DFT results

When the vacancy–vacancy complex (VMg–VO) in MgO (charge 0, atom: Mg with 5 O at 1.96 to 2.06 Å, 2.3 Å from the defect) is calculated with HSE06 ΔSCF on r2SCAN geometries (remark: such values missed their lab check, which had only other elements; the frozen core may make Mg's shifts 10 to 20% too large), the change in magnesium 2p binding energy from its perfect-crystal value is 0.49 eV.